Calculated properties

| formula | system | functional | remark | net areal density of Mo atoms added per cycle at 200 °C [atoms/nm²] |
|---|---|---|---|---|
| thermal-mode ALD Mo on Mo(110) (precursor: MoF5, co-reactant: Zn(C2H5)2) | doses: 10 Pa for 2 s then 100 Pa for 10 s, with 5 s purges | a mean-field microkinetic model on r²SCAN+rVV10//rev-vdW-DF2 (worse than guessing on published processes) | this model missed its lab check; no growth of Mo, with solid C favoured; that may be false, as this functional puts deposition too far uphill; not yet steady; the outcome rests on a by-product's vapour pressure, which is very unsure | 0.00 |